Simulation summary

With r2SCAN on HSE06 geometries, we obtain for a vacancy–N defect pair (V_C–N_C) in 3C-carborundum in F4̄3m, No. 216 (3C polytype, charge 0, spin 1/2, about Cs symmetry, nucleus: C with 4 Si at 1.87 to 2.02 Å, 3.43 Å from the atom with the most spin, mean of 2 alike) (remark: in a test radical the isotropic part was over 25% off the all-electron value) an isotropic ¹³C hyperfine coupling a of 45.3 MHz and an axial ¹³C hyperfine coupling b (A∥ = a + 2b) of 4.81 MHz.